- triclinic TiV₂O₄ (P-1, No. 2): r2SCANh calculated band gap Eg 1.2 eV
- monoclinic La₄SnI₅ (C2/m, No. 12): r2SCAN+rVV10 bulk modulus K 23 GPa